- BaSrO₂ [R3̄m], Y_Sr center, 1 of 7 replaced: PBE theoretical widest gap near the Fermi level 2.391 eV, theoretical gap between filled and empty levels 0.000 eV
- Sn3Si3N8 [Pm], Ge substituting for Si (site 2 of 3), 1 in 6: HSE06@PBE theoretical widest gap near the Fermi level 2.781 eV, theoretical gap between filled and empty levels 2.781 eV
- Pb₄SSeTe₂ [Pmm2]: PBE theoretical widest gap near the Fermi level 0.407 eV, theoretical gap between filled and empty levels 0.407 eV
- Cs2PtIBr3 [Amm2], Se substituting for I, 1 in 4: r2SCANh (remark: doubtful) theoretical widest gap near the Fermi level 1.247 eV
- WMo3S8 [Pmm2], I substituting for S (site 4 of 4), 1 in 16: PBE theoretical widest gap near the Fermi level 0.533 eV, theoretical gap between filled and empty levels 0.000 eV
- GaBP₂ [R3m], Al_Ga center, 1 of 7 replaced: r²SCAN (remark: doubtful) theoretical widest gap near the Fermi level 0.746 eV, theoretical gap between filled and empty levels 0.746 eV
- beta-Si₃N₄, Va_N⁰ center (site 2 of 2), 42-atom supercell: HSEsol theoretical widest gap near the Fermi level 3.205 eV, theoretical gap between filled and empty levels 0.000 eV, net spin moment of the cell 1 μB, largest spin moment on one atom 0.051 μB [experiment: undoped Si3N4 (amorphous): band gap 5.0 eV (298 K)]
- α-GaN, Si_Ga center, 1 of 18 replaced: PBEsol theoretical widest gap near the Fermi level 1.907 eV, theoretical gap between filled and empty levels 0.000 eV [experiment: undoped GaN (P63mc): band gap 3.44 eV (direct)]
- α-V2O5 [Pmmn], Sn substituting for V, 12.5% Sn: HSE06 (remark: doubtful) theoretical widest gap near the Fermi level 2.890 eV [experiment: undoped V2O5 (Pmmn): band gap 2.2 eV]
- θ-Al2O3 [C2/m], N substituting for O (site 2 of 3), 1 in 18: PBE0@PBE (remark: doubtful) theoretical widest gap near the Fermi level 4.301 eV [experiment: undoped Al2O3 (θ, C2/m): band gap 7.4 eV]
- beta-AgI [P6₃mc]: HSE06@PBE theoretical widest gap near the Fermi level 2.500 eV, theoretical gap between filled and empty levels 2.500 eV [experiment: band gap 2.8 eV (wurtzite, 300 K)]
- defect chalcopyrite HgGa₂S₄: HSE06@PBE theoretical widest gap near the Fermi level 2.624 eV, theoretical gap between filled and empty levels 2.624 eV [experiment: band gap 2.84 eV (defect chalcopyrite, 298 K)]